DFT results

Compound, Symmetry, System, Method, Volume [Å³ per atom]
WMoN2Br2, P-6m2, at 15 GPa, PBE+D3(BJ), 13.0